First-principles data

A C atom (bonded to 3 H and C; 1.8 Å above the adsorbate-free surface's top heavy atom) of intact adsorbed Hf(MeCp)2Me(OMe) on dried non-crystalline SiO₂ with strained, surface-exposed Si and free OH at an areal density of 1.4 nm⁻² (surface concentration Γ = 0.69 nm⁻²) was studied in HSE06 ΔSCF on r2SCAN+rVV10 geometries (remark: its lab check passed, but had no case like this; one small patch, and a learned potential made the glass; the surface is metastable, as it has a lower form), where its C 1s XPS peak position on a binding-energy scale zeroed at the adsorbate-free surface's vacuum level and calibrated with one measured line equals 290.49 eV.